Calculated properties

| formula | space group | method | E_f [eV per atom] |
|---|---|---|---|
| AlZnNi4Hf2 | P-3m1, #164 | HSE06 hybrid DFT | -0.53 |